First-principles data

Nb$_2$O$_5$ [P2/m], -1% uniaxial strain along [010] | PBE (remark: doubtful) | electron effective mass 0.79 m0 [lab value: unstrained Nb2O5 (phase not stated): electron mass = 3 m_e (density-of-states)]
MnO [R-3m], -2% uniaxial strain along [11-20] | SCAN | electron effective mass 0.33 m0
CdZn$_5$O$_6$ [Cm] | PBE | electron effective mass 0.09 m0
HfZr2TiO8 [Amm2] | LAK (remark: doubtful) | electron effective mass 2.75 m0